Computed values

Compound	Symmetry	Case	Theory	Remark	Result
SnGeSb4Se8	-	sheet	HSE06	doubtful: the step to a band edge, which was taken from another method's bands, may not hold here	theoretical electronic band gap 0.4 eV
Li2VNbO6	Amm2	-	PBEsol	doubtful	direction-averaged hole mass mh (harmonic mean) 3.022 m0
Ga3P2N	#9	ε_[100] = +1%, uniaxial	PBEsol	-	direction-averaged hole mass mh (harmonic mean) 0.252 m0; strain energy Es 0.838 meV/atom; uniaxial stress (tension positive) 1.651 GPa
AlB3N4	#44	-	LDA	doubtful: it includes the strain energy of another functional's geometry	E_form -1.1 eV atom⁻¹
Pt5TlPb	#123	-	PET-MAD-S 1.6 (machine-learned potential)	-	E_form 0.0 eV atom⁻¹
Ti2MoN3	#164	-	MACE-MPA-0 (machine-learned potential)	-	atomic volume 10 Å³/atom
Ti2CrN3	#12	-	r2SCAN	-	density of states within about 0.4 eV of the Fermi energy 0.416 states/eV per atom; electron spin polarization in an energy window around EF -5.00 %; maximum local spin moment 2.374 μ_B
RbSrBr2I	P4/mmm	-	HSE06	-	theoretical electronic band gap 4.8 eV
Ca2Mg2HfScGe4	Amm2	-0.8% biaxial strain in the (001) plane	PBE	-	theoretical electronic band gap 0.0 eV
InSc5N6	P-6m2	-	TPSS	-	atomic volume 14 Å³/atom
cubic Cs2AgSbBr6	-	-1% biaxial strain parallel to (001)	AM05	-	theoretical minimum direct band gap 1.841 eV
HgZnSe2	#156	+4.5% shear deformation between [11-20] and [1-100]	PBEsol	without LO-TO splitting	maximum zone-center phonon frequency (no LO-TO splitting) 208 cm^-1